Computed values

## amorphous Al2O3 on amorphous InGaZn4O7, O vacancy with 2 N in place of 2 O beside it (charge 0; 1.3 Å into the amorphous Al2O3 from the interface; nearest its centre are Al at 1.3 Å, N at 1.3 Å and N at 1.8 Å) in a stack
PBEsol on HSE06 geometries results
remark: atoms' shifts narrowly missed their lab check; one small model of the interface; includes a wider rearrangement of the stack; atoms move off their sites
Zn 2p ΔBE due to the defect (initial state, single atom, r = 3.3 Å from the defect centre): 0.58 eV
Al 2p ΔBE due to the defect (initial state, single atom, r = 3.6 Å from the defect centre): -0.59 eV
O 1s ΔBE due to the defect (initial state, single atom, r = 3.6 Å from the defect centre): -0.79 eV
O 1s ΔBE due to the defect (initial state, single atom, r = 4.2 Å from the defect centre): -0.51 eV
Al 2p ΔBE due to the defect (initial state, single atom, r = 4.3 Å from the defect centre): -0.53 eV
O 1s ΔBE due to the defect (initial state, single atom, r = 4.5 Å from the defect centre): -0.84 eV

## amorphous SiO2 on amorphous InGaZnO4, O vacancy with added 2 H (charge +4; 0.8 Å into the amorphous SiO2 from the interface; nearest its centre are H at 1.4 Å, H at 1.6 Å and O at 1.8 Å) in a stack
PBEsol on HSE06 geometries results
remark: atoms' shifts narrowly missed their lab check; one small model of the interface; includes a wider rearrangement of the stack; the passivant doesn't stay bonded at the defect
Zn 2p ΔBE due to the defect (initial state, single atom, r = 4.3 Å from the defect centre): 1.12 eV

## amorphous InGa3Zn2O8 capped with amorphous Al2O3, W on Ga's site with added H (charge +3; spin moment 1 μB; 2.7 Å into the amorphous InGa3Zn2O8 from the interface; nearest its centre are H at 1.6 Å, W at 1.6 Å and O at 2.0 Å) in a stack
PBEsol on HSE06 geometries results
remark: atoms' shifts narrowly missed their lab check; one small model of the interface; includes a wider rearrangement of the stack; a lower structure may be missing
Zn 2p ΔBE due to the defect (initial state, single atom, r = 4.0 Å from the defect centre): 0.44 eV
defect-induced O 1s BE shift without final-state effects (one atom 4.5 Å from the defect center, lower signed value of the 2 site types there): 0.29 eV
initial-state contribution to the defect-induced O 1s binding-energy shift ΔE_B of an individual atom 4.5 Å from the defect center (algebraically higher of 2 distinct shifts at that distance): 0.49 eV
Zn 2p ΔBE due to the defect (initial state, single atom, r = 4.6 Å from the defect centre): 0.54 eV

## amorphous InGa3Zn2O8 capped with amorphous HfO2, O vacancy (charge 0; 2.5 Å into the amorphous InGa3Zn2O8 from the interface; nearest its centre are Zn at 1.6 Å, In at 1.6 Å and Ga at 2.1 Å) in a stack
PBEsol on HSE06 geometries results
remark: atoms' shifts narrowly missed their lab check; one small model of the interface
initial-state contribution to the defect-induced Zn 2p binding-energy shift ΔE_B of an individual atom 3.4 Å from the defect center (algebraically higher of 2 distinct shifts at that distance): 0.12 eV
O 1s ΔBE due to the defect (initial state, single atom, r = 3.4 Å from the defect centre): 0.08 eV
O 1s ΔBE due to the defect (initial state, single atom, r = 3.5 Å from the defect centre): 0.03 eV